Simulation summary

formula	case	functional	remark	result
free pair of neutral helium and titanium atoms	energies in the center-of-mass system, classical scattering by the repulsive branch of the lowest state identified	scalar-relativistic MP2	not checked against measurements	momentum-transfer cross section (at 100 eV) 1.24 Å²; momentum-transfer cross section (at 300 eV) 0.574 Å²; momentum-transfer cross section (at 1000 eV) 0.215 Å²; momentum-transfer cross section (at 3000 eV) 0.0674 Å²
gas-phase dissociative electron attachment e⁻ + Ta(NtBu)H3 → Ta(NtBu)H2 + H⁻	-	B2GP-PLYP-D3(BJ)//ωB97X-D3(BJ)	not checked against measurements	thermochemical threshold energy at 0 K 2.88 eV
amorphous InGaZnO4 of low density (5.24 g/cm³)	O atom (neighbours Ga at 1.82 Å (which has 3 O), Zn at 1.92 Å (4 O), Ga at 1.95 Å (5 O); 2.71 Å from the defect) at interstitial H (charge -1; as H on metal; nearest metals Ga at 1.6 Å, Zn at 1.8 Å, Ga at 3.0 Å, Zn at 3.2 Å and Ga at 3.3 Å)	LAK ΔSCF on r²SCAN geometries	not checked against measurements; a learned potential made the glass; usually not the lowest form at this charge; without the cell's charged background, about 0.2 eV higher per unit of positive charge	core-level O 1s binding-energy shift (relative to its element's mean in the defect-free film) -0.06 eV
an O vacancy near the interface of SiO2 on Si3N4	0.2 Å into the amorphous Si3N4 from interface 1, at a site bonded to 2 Si, Fermi level at the VBM of amorphous Si3N4, against O2 molecules	HISS	one site in one model; the defect moves or rebonds away from this site; not converged with the cell's size; not checked against measurements	formation energy (charge +2) 5.18 eV
α-cristobalite SiO₂(101) surface with 4.9 single silanol groups per nm²	N atom (in C8H23HfN4; bonded to H, N and Hf; accepting an H bond from O) of the adsorbed product of the step O-Hf(NEtMe)3* + Me2NNH2 → O-Hf(NEtMe)2(NHNMe2)* + HNEtMe (earlier: Hf(NEtMe)4 binds at O-H and loses NEtMe as HNEtMe), surface coverage 0.61 nm⁻²	r²SCAN ΔSCF on r²SCAN+rVV10 geometries	its lab check passed, but had no case like this; the product may have lower forms	core-level N 1s binding energy (from the vacuum level of the adsorbate-free surface, calibrated to one measured line) 403.67 eV
(2×1)-reconstructed Si₀.₅Ge₀.₅(100) surface with each dimer atom terminated by one hydrogen atom	etch step (*GeH)(*Si)2SiH + HF(g) → (*Si)2SiHF + *GeH2 (HF breaking the Si-Ge dimer bond), silicon atom with starting bonds of 1.49 Å to hydrogen, 2.35 and 2.36 Å to silicon and 2.46 Å to germanium, losing the 2.46 Å bond, 1.22 nm² simulation cell	r²SCAN+rVV10	one random arrangement of the alloy	Si-F distance at the transition state (a bond that the reaction forms) 2.11 Å; Ge-H distance at the transition state (a bond that the reaction forms) 2.08 Å; F-H distance at the transition state (a bond that the reaction breaks) 1.00 Å; Si-Ge distance at the transition state (a bond that the reaction breaks) 3.08 Å; lower bound on the transition state's imaginary frequency 293 cm-1
an isolated pair of neutral Y and Tc atoms	lowest electronic state found, head-on collision, by centre-of-mass energy	scalar-relativistic ωB97M-V	not checked against measurements	distance of closest approach (at 1 eV) 1.750 Å; distance of closest approach (at 3 eV) 1.672 Å; distance of closest approach (at 10 eV) 1.530 Å; distance of closest approach (at 30 eV) 1.353 Å; distance of closest approach (at 100 eV) 1.122 Å; distance of closest approach (at 300 eV) 0.904 Å
Si(100)-(2×1) with H-Si-Si-H surface dimers (one H per dimer atom)	reaction Si-H* + Hf(MeCp)2Me(OMe) → Si-Me* + HfH(MeCp)2(OMe) (Hf(MeCp)2Me(OMe) = methoxo(methyl)bis(methylcyclopentadienyl)hafnium), supercell area of 1.18 nm²	rev-vdW-DF2//r²SCAN+rVV10	not checked against measurements	reaction energy (from the separated reactants to the adsorbed products) -0.84 eV; reaction energy (from the separated reactants to the separated products) -0.27 eV; desorption energy of the gaseous product 0.57 eV
β-gallium sesquioxide	magnesium–vacancy defect pair (Mg_Ga–V_O), lowest formation energy configuration for each q	DD-r²SCAN	not checked against measurements	lowest principal value of the elastic dipole (positive if it expands the crystal) (charge +1, Fermi level at the valence band top) 5.1 eV; middle principal value of the elastic dipole (positive if it expands the crystal) (charge +1, Fermi level at the valence band top) 9.2 eV; highest principal value of the elastic dipole (positive if it expands the crystal) (charge +1, Fermi level at the valence band top) 12.8 eV
amorphous In-Ga-Zn oxide (In:Ga:Zn = 3:1:1)	O atom (bonded to 2 In and 1 Zn; to 3 In and 1 Zn without the defect; 3.61 Å from the defect) at interstitial H (charge +1; as a hydroxyl; nearest metals In at 2.6 Å, In at 2.7 Å, Zn at 2.9 Å, In at 2.9 Å and In at 3.1 Å)	LAK on r²SCAN geometries	such values missed their lab check; a learned potential made the glass	quadrupole coupling C_Q of ¹⁷O 2.38 MHz
fluorinated (111) surface of cubic bixbyite In₂O₃, 3.4 F atoms/nm²	reaction In* + 3 F* + 2 C2H6(g) → In vacancy + InF(C2H5)2(g) + 2 HF(g) at a top In atom (originally bonded to 3 O and 3 F), cell area 1.78 nm²	r²SCAN+rVV10	this method missed its lab check on which materials etch	overall reaction energy per atom removed 8.09 eV
Co (0001), bare	reaction MoCl5 → MoCl4* + Cl* at a full inhibitor layer of acetic acid (bound by AcOH → C2H3O2* + ½ H2; 6.8 per nm²), supercell area of 1.47 nm²	r²SCAN+rVV10	not checked against measurements; from a constrained structure, not a true saddle; the inhibitors move aside, over an unknown barrier	transition-state energy (relative to the separated reactants) -0.42 eV
amorphous phase of In-Ga-Zn-O with 1:1:2 cation stoichiometry	Zn atom (bonded to 4 O; 3.04 Å from the defect) at interstitial H (charge -1; as H on metal; nearest metals In at 1.8 Å, In at 2.0 Å, In at 2.9 Å, Zn at 3.0 Å and Zn at 3.0 Å)	LAK on r²SCAN geometries	such values missed their lab check; a learned potential made the glass; usually not the lowest form at this charge; includes a lasting rearrangement of the glass	quadrupole coupling C_Q of ⁶⁷Zn 29.6 MHz
Sc-doped layered hexagonal GaN (8.33% of cation sites, layers held flat)	pinned to the wurtzite polymorph's (0001) surface mesh, biaxial in-plane strain of -2%, cation disorder from a single Ga₄₄Sc₄N₄₈ SQS	LDA	not checked against measurements	energy relative to the wurtzite film 623.2 meV per formula unit
the aqueous half-reaction [MoF5(OH)]⁻ + H⁺ + e⁻ ⇌ [MoF5(H2O)]⁻	-	LC-ωPBE-D3(BJ)/SMD//B3LYP-D4 with no outer waters	the same calculation in ωB97M-V/SMD missed its lab check; the method's mean absolute error on like measurements is 0.44 V	standard reduction potential vs SHE 0.68 V
gas-phase dissociative ionization e⁻ + BMe2(OEt) → BMe(OEt) + CH3⁺ + 2 e⁻	-	r²SCAN-D4//ωB97X-D3(BJ)	not checked against measurements	thermochemical threshold energy at 0 K 14.18 eV
a-MoO₃ with 4.1 OH/nm² (Mo native oxide model)	reaction Hf(OtBu)4 → HfC16H36O4(H)* (in which the surface's O-H bond parts, with what it took from the surface in brackets; Hf(OtBu)4 = tetrakis(tert-butoxo)hafnium), surface cell area 1.46 nm², p = 10 Pa	transition-state theory on HSE06-D3(BJ)//r²SCAN+rVV10	r2SCAN+rVV10 missed its lab check on sticking probabilities; no saddle was found; one patch of a glass that a learned potential made; the product can fall back, so it assumes a further step that takes 1 s	log10 of the net rate per site in s⁻¹, ignoring competing reactions (150 °C) 4.1; log10 of the net rate per site in s⁻¹, ignoring competing reactions (250 °C) 1.2; log10 of the net rate per site in s⁻¹, ignoring competing reactions (350 °C) -1.8; log10 of the net rate per site in s⁻¹, ignoring competing reactions (450 °C) -3.9
hydroxylated α-Al2O3(0001), with 15.3 bridging OH per nm²	Hf atom (in C12H27HfO3; bonded to 3 O, and to 3 O of the surface) of the adsorbed product of the step O-H* + Hf(OtBu)4 → O-Hf(OtBu)3* + tBuOH, coverage 0.73 per nm²	HSE06 ΔSCF on r²SCAN+rVV10 geometries	not checked against measurements; the product may have lower forms; less sure for a transition metal in a compound	core-level Hf 4f7/2 binding-energy shift (relative to Hf bonded to 4 O in gaseous Hf(OtBu)4) -1.17 eV
one Ru atom on free-standing monolayer 1T-PtS2 with two S vacancies, one in each face and as close as they can be	-	HSE06+rVV10 on r²SCAN+rVV10 geometries	not checked against measurements; the empty opening is metastable; a trap on the path costs more to leave; assumes that the spin changes freely; leaving the opening costs more	barrier to pass through the sheet from where it lands 1.27 eV
the gas-phase dissociative electron attachment e⁻ + MoO2(NH2) → MoO2⁻ + NH2	-	B2GP-PLYP-D3(BJ)//ωB97X-D3(BJ)	not checked against measurements	thermochemical threshold energy at 0 K 2.36 eV
adsorbed SiH₃F on Mo(321)	-	rev-vdW-DF2	some starts fell apart, so it may be short-lived	zero-point energy change on adsorption -0.04 eV; net Bader charge on the adsorbate -0.71 e; work function change on adsorption (one adsorbate per 1.11 nm²) 0.38 eV; highest harmonic wavenumber of the adsorbate 1582 cm-1
defective SrTiO₃ in the perovskite structure with 1 O vacancy and 2 Ti-site Sc per 4 f.u.	lowest-energy arrangement identified, zero stress, space group Cm (No. 8)	r²SCAN+rVV10	not checked against measurements	share of O in the valence band edge 0.97; share of Ti in the conduction band edge 0.74; share of Sc in the conduction band edge 0.17; share of O in the conduction band edge 0.05; share of Sr in the conduction band edge 0.05
freestanding (111)-oriented ZrO₂ thin film 3 cation layers thick, cut from the ferroelectric orthorhombic Pca2_1 phase	polar along c, added OH⁻/H⁺ ion pairs at 1 per 46 Å² cell, anion on the positive face and cation on the negative	HSE06 on r²SCAN+rVV10 geometries	not checked against measurements	surface energy (mean of both faces, relative to the crystal and free H2O at 0 K) 0.92 J/m²; energy relative to the bulk monoclinic (P21/c) phase and free H2O at 0 K 499.1 meV per cation; energy of the crystal that it was cut from relative to the bulk monoclinic (P21/c) phase 62.7 meV per cation; energy change from the bare film (per pair of charges put on the faces, taking up H2O, negative if favorable) -1.568 eV
substitutional Ag on the W site in amorphous WSi₂	sample mean, one value per site	PBEsol on r²SCAN geometries	not checked against measurements; a learned potential made the glass; other atoms move most in some hops; some hops end in hardly any well; some hops differ from the host atom's; sites were chosen for an easy hop of the host's atom	activation energy of the vacancy hop relative to W's own (barrier difference less binding) -1.90 eV
La-doped layered hexagonal Al₀.₇₅Sc₀.₂₅N (8.33% of cation sites, layers held flat)	pinned to the wurtzite polymorph's (0001) surface mesh, biaxial in-plane strain of -2%, cation disorder from a single Al₃₂Sc₁₂La₄N₄₈ SQS	r²SCAN+rVV10	not checked against measurements	lattice constant a 3.226 Å; lattice constant c 5.016 Å
the aqueous cleavage of the Si-H bond of Si(OSiH3)3-H (a cluster model of silicon's native oxide) by H2F3⁻	3 further explicit waters, etchant at 1 mol/L, associative path	B3LYP-D4/C-PCM	this method missed its lab check; B3LYP-D4 and ωB97M-V disagree, so the saddle may be misplaced	Gibbs energy rise at 25 °C (between the two points that set ωB97M-V's barrier) 110.3 kJ/mol
reaction Cu(CO)(g) → Cu(g) + CO(g)	-	r²SCAN-D4//ωB97X-D3(BJ)	not checked against measurements	bond dissociation energy at 0 K 0.94 eV
amorphous gallium zinc oxide (Ga:Zn = 1:2 in atomic ratio) with interstitial hydrogen	charge -1, H bonded to an O whose Zn neighbours lie at 2.00 and 2.03 Å, next O at 2.06 Å from the H	r²SCAN	a learned potential made the glass; this method's wavenumbers just missed their lab check	harmonic O-H stretch wavenumber 3574 cm-1; O-H bond length 0.974 Å; Bader charge of H 0.59 e
non-crystalline In-Zn oxide of metal composition In:Zn = 2:1	Zn atom (neighbours O at 1.91, 1.92 and 2.02 Å; H at 1.74 Å; nearest metal In at 3.12 Å; 1.74 Å from the defect) at an O vacancy holding one H (charge -1; as H on metal; the missing O was bonded to 3 In and 1 Zn; nearest metals Zn at 1.8 Å, In at 1.8 Å, In at 2.2 Å, Zn at 2.9 Å and In at 3.2 Å)	LAK ΔSCF on r²SCAN geometries	not checked against measurements; a learned potential made the glass; it may ionize in a larger cell; metals trap two of the electrons, and in HSE06 such forms are almost never as stable as charge +1; without the cell's charged background, about 0.2 eV higher per unit of positive charge	core-level Zn 2p binding-energy shift (relative to its element's mean in the defect-free film) 0.25 eV
β-ZrF₄(1̄11) surface	reaction Zr(OCH3)* + F* + CH3OH(g) → Zr(OCH3)2* + HF(g) at a top Zr atom (originally bonded to 6 F), cell area 1.80 nm²	HSE06-D3(BJ)//r²SCAN+rVV10	not checked against measurements	reaction energy of the ligand's uptake 0.30 eV
amorphous phase of In-Ga-Zn-O with 1:3:6 cation stoichiometry	Zn atom (bonded to 4 O; 4.00 Å from the defect) at interstitial H (charge +1; as a hydroxyl; nearest metals Zn at 2.4 Å, Zn at 2.5 Å, Zn at 2.5 Å, Zn at 2.6 Å and Ga at 2.8 Å)	r²SCAN	such values missed their lab check; a learned potential made the glass	quadrupole coupling C_Q of ⁶⁷Zn 36.8 MHz; field-gradient asymmetry η 0.42
aqueous [Ti(OH)(H2O)5]³⁺	octahedral, singlet	ωB97M-V/SMD//B3LYP-D4 with no outer waters	-	Wiberg bond order from Ti to hydroxide 1.49; lowest Wiberg bond order from Ti to water 0.37; highest Wiberg bond order from Ti to water 0.50